Calculated properties

Calculations on Nb replacing As in monoclinic arsenic triselenide (Wyckoff position 4e, coordinated by 3 Se at 2.43 Å on average) with DD-RSH-CAM yield a dNN(Nb–Se) at q = +2 of 2.34 Å, an off-center displacement of Nb (charge state +2) of 0.65 Å, a dNN(Nb–Se) at q = +1 of 2.43 Å, an off-center displacement of Nb (charge state +1) of 0.64 Å, a dNN(Nb–Se) at q = 0 of 2.49 Å and an off-center displacement of Nb (charge state 0) of 0.50 Å.